DFT results

We ran r²SCAN+U on CoAlF5 (#12) and found that its Al–F nearest-neighbor distance is 1.77 Å and its Co–F nearest-neighbor distance is 1.94 Å.